DFT results

We ran PET-OMat-S (machine-learned potential) on Fe5NiO8 (space group R-3m) (+0.5% biaxial strain in the (0001) plane) (remark: not the ground state) and found that its mean atomic volume is 11.1 Å3/atom.